Q: What does r2SCAN meta-GGA give for HfZr2NiRu2 (I4mm, no. 107) (remark: doubtful: the cell and its end members may not have kept one structure)?
A: The energy of mixing from HfZr2Ru3 and HfZr2Ni3 in the P4/mmm structure is 31.73 meV/atom.